HSE06 predicts that half-Heusler YAuSn (110) in F-43m (film 7.0 angstroms in thickness) has a work function of 3.96 eV.

LAK predicts that a sheet of InTe in R3m (1 layer) has an electron affinity of 3.57 eV.

vdW-DF-C09 gives the (100) surface of SrAg2Si2 in I4/mmm (8.8 Å film) a calculated band gap of 0.00 eV.

PET-MAD-S 1.6 (machine-learned potential) predicts that NbWSi4 in P21/m has a volume of 13.9 Å³ per atom.

PBE gives Fe2CoNiB2 (110) in Fmm2 (film 3.6 angstroms in thickness) a magnetic moment of 1.00 μB per atom.

r2SCAN predicts that ordered CdS0.25Se0.75 in P3m1 has a lattice constant a of 4.299 Å and a lattice constant c of 14.02 Å.

PBE gives ordered Ga0.5Al0.5P (010) in Pmc21 (film 13.4 angstroms in thickness) an electron affinity of 4.08 eV.

PBEsol predicts that LaRhGe3 in Fmm2 (under +1.2% of biaxial strain in the (110) plane (on the ordered crystal's own axes)) has a density of states within about 0.4 eV of the Fermi level of 0.335 states/eV per atom.

When GaAs (F-43m) is measured, the band gap is 1.4 eV (300 K). HSE06@PBE gives GaAs a calculated widest gap near the Fermi level of 1.109 eV and a calculated gap between filled and empty levels of 1.109 eV.

When bulk AlN (zincblende, F-43m) is measured, the band gap is 5.4 eV (0 K). HSE06@PBE predicts that zinc-blende AlN (110) (film 10.8 angstroms in thickness) has a calculated band gap of 3.88 eV.

PBE predicts that the (100) surface of HfO2 in P42/nmc (3.6 Å film) has an ionization energy of 6.10 eV.

r2SCAN predicts that Pt7Au in Fm-3m has a density of states within about 0.4 eV of the Fermi level of 1.246 states/eV per atom.